Calculated properties

compound; system; method; remark; result
wurtzite ZnO doped with 25% Cd on the cation sites; (0001) monodomain film, in-plane biaxial strain +3%, a single quasi-random Zn₃₆Cd₁₂O₄₈ configuration; r2SCAN meta-GGA; not checked against measurements; "elastic tensor component C11 179 GPa; elastic tensor component C12 108 GPa; elastic tensor component C13 99 GPa; elastic tensor component C33 129 GPa; elastic tensor component C44 38 GPa"
wurtzite AlN with La on 8.33% of the cation sites, with the dopants confined to every second basal plane; stress-free, Al44La4N48 cell, single domain; r2SCAN+rVV10; not checked against measurements; "elastic tensor component C11 339 GPa; elastic tensor component C12 134 GPa; elastic tensor component C13 103 GPa; elastic tensor component C33 362 GPa; elastic tensor component C44 94 GPa"
wurtzite AlN doped with 33.3% Lu on the cation sites; (0001) monodomain film, in-plane biaxial strain -3%, a single quasi-random Al₃₂Lu₁₆N₄₈ configuration; r2SCAN meta-GGA; not checked against measurements; "elastic tensor component C11 304 GPa; elastic tensor component C12 153 GPa; elastic tensor component C13 132 GPa; elastic tensor component C33 293 GPa; elastic tensor component C44 66 GPa"
zinc-doped ZrO₂ in the polar Pca2_1 phase, Zn on 3.12% of cation sites with compensating V_O on 1.56% of O sites; Zr₃₁ZnO₆₃ SQS (one configuration), (001) film, in-plane strain 0% biaxial, single domain, long axis labelled 1, polarization axis labelled 3 with its sense taken from the fluorite parent; DFT (PBEsol); not checked against measurements; "elastic tensor component C11 341 GPa; elastic tensor component C22 358 GPa; elastic tensor component C33 358 GPa; elastic tensor component C23 123 GPa; elastic tensor component C13 108 GPa; elastic tensor component C12 134 GPa"
wurtzite GaN doped with 8.33% Lu on the cation sites; (0001) monodomain film, in-plane biaxial strain -2%, a single quasi-random Ga₄₄Lu₄N₄₈ configuration; DFT (PBEsol); not checked against measurements; "elastic tensor component C11 338 GPa; elastic tensor component C12 153 GPa; elastic tensor component C13 113 GPa; elastic tensor component C33 365 GPa; elastic tensor component C44 77 GPa"
scandium-doped Hf₀.₅Zr₀.₅O₂ in the polar Pca2_1 phase, Sc on 18.8% of cation sites with compensating V_O on 4.69% of O sites; at zero stress, single quasirandom Hf₁₃Zr₁₃Sc₆O₆₁ supercell without domain walls, tensor axes: 1 long axis, 3 along P (P = 0 in fluorite); HSE06 hybrid DFT; "not checked against measurements; the polar phase is strongly distorted; a more distorted form of the stress-free polar phase is lower"; "elastic tensor component C11 279 GPa; elastic tensor component C22 406 GPa; elastic tensor component C33 406 GPa; elastic tensor component C23 127 GPa; elastic tensor component C13 74 GPa; elastic tensor component C12 119 GPa"
polar Pca2₁ orthorhombic ZrO₂; ε_biax = -3%, (001) film, monodomain, axes: 1 long, 3 along P (P = 0 in fluorite); DFT (PBEsol); not checked against measurements; "elastic tensor component C11 460 GPa; elastic tensor component C22 377 GPa; elastic tensor component C33 407 GPa; elastic tensor component C23 158 GPa; elastic tensor component C13 148 GPa; elastic tensor component C12 218 GPa"
polar orthorhombic (Pca21) ZrO2 with Y on 6.25% of the cation sites and compensating vacancies on 1.56% of the O sites; (111) film at -3% biaxial strain, one quasi-random Zr30Y2O63 cell, single domain, axis 1 the long one and 3 along the polarization as counted from fluorite; DFT (PBEsol); not checked against measurements; "elastic tensor component C11 387 GPa; elastic tensor component C22 381 GPa; elastic tensor component C33 368 GPa; elastic tensor component C23 133 GPa; elastic tensor component C13 155 GPa; elastic tensor component C12 186 GPa"
wurtzite AlN doped with 25% Sc on the cation sites; (0001) monodomain film, in-plane biaxial strain -3%, a single quasi-random Al₃₆Sc₁₂N₄₈ configuration; r2SCAN meta-GGA; not checked against measurements; "elastic tensor component C11 367 GPa; elastic tensor component C12 174 GPa; elastic tensor component C13 134 GPa; elastic tensor component C33 331 GPa; elastic tensor component C44 86 GPa"
lead-doped HfO₂ in the polar Pca2_1 phase, Pb on 3.12% of cation sites with compensating V_O on 1.56% of O sites; at zero stress, single quasirandom Hf₃₁PbO₆₃ supercell without domain walls, tensor axes: 1 long axis, 3 along P (P = 0 in fluorite); r2SCAN meta-GGA; not checked against measurements; "elastic tensor component C11 367 GPa; elastic tensor component C22 385 GPa; elastic tensor component C33 387 GPa; elastic tensor component C23 123 GPa; elastic tensor component C13 103 GPa; elastic tensor component C12 134 GPa"
wurtzite Al0.83Sc0.17N with Gd on 2.08% of the cation sites; stress-free, one quasi-random Al39Sc8GdN48 cell, single domain; HSE06 hybrid DFT; not checked against measurements; "elastic tensor component C11 341 GPa; elastic tensor component C12 143 GPa; elastic tensor component C13 126 GPa; elastic tensor component C33 279 GPa; elastic tensor component C44 105 GPa"
wurtzite AlN with Mg on 12.5% of the cation sites and Mo on 4.17% of the cation sites; stress-free, one quasi-random Al40Mg6Mo2N48 cell, single domain; HSE06 hybrid DFT; not checked against measurements; "elastic tensor component C11 354 GPa; elastic tensor component C12 134 GPa; elastic tensor component C13 110 GPa; elastic tensor component C33 292 GPa; elastic tensor component C44 108 GPa"